Simulation summary

crystal  symmetry  system  theory  remark  result
ordered RuGe₀.₅Sn₀.₅  P4/mmm  -  r2SCAN  -  density of states within about 0.4 eV of the Fermi level 0.280 states/eV per atom
InNbO₃  -  neutral indium antisite on the niobium site in a sheet, 30-atom cell  PBEsol  doubtful  work function 5.10 eV
C₆Ca  P6₃/mmc  -  HSE06  -  density of states within about 0.4 eV of the Fermi level 0.181 states/eV per atom
AgCu₃  P4/mmm  -  HSE06  -  density of states within about 0.2 eV of the Fermi level 0.224 states/eV per atom
TiSn4S5Se5  -  neutral S-on-Se antisite (site 5 of 5) in a sheet, 30-atom cell  r2SCAN+D3(BJ)-ATM  -  ionization potential 6.41 eV
CuGeSr  P6₃/mmc  neutral native strontium interstitial, 24-atom cell  r2SCAN+SOC  -  density of states within about 0.4 eV of the Fermi level 0.404 states/eV per atom
ordered MgS₀.₅Te₀.₅(11-20)  R3m  8.5 Å film  r2SCAN+D4+SOC  -  ionization potential 5.83 eV
Ir₂RuSi₂(10-11)  P-3m1  11.4 Å film  r2SCAN  -  mean distance to the nearest neighbour 2.371 Å; distance between the film's outermost nuclei 10.77 Å; shortest distance between two atoms 2.287 Å
CoNi₃(110)  P4/mmm  6.9 Å film  optPBE-vdW  -  work function 5.04 eV
As₃CaSrZn₂  P-1  neutral zinc antisite on the arsenic site (7-fold site), 28-atom cell, from the pure elements  SevenNet-0 (machine-learned potential)  -  formation energy 1.36 eV
F₆NiSr(11-20)  R-3m  7.1 Å film  HSE06  -  electron affinity 6.68 eV
yttrium hexaboride  Pm-3m  chlorine substituting for boron, 1 in 24  vdW-DF3-opt1  doubtful: it includes the strain energy of another functional's geometry  substitution energy 3.77 eV
Na2TiF6  P-31m  neutral Li interstitial, 27-atom cell, from the pure elements  LDA  doubtful: it includes the strain energy of another functional's geometry  formation energy -1.75 eV
MgNNi  P4/mmm  -  PET-OMat-S (machine-learned potential)  -  volume 11.7 Å³ per atom
Rh3Ga2Al2  R-3m  (0001) surface, 20.2 Å film  HISS+SOC  -  work function 4.79 eV
Ba2MgUO6  Fm-3m  Sr substituting for Ba, 1 in 8  HSE06  -  calculated widest gap near the Fermi level 3.945 eV; calculated gap between filled and empty levels 3.945 eV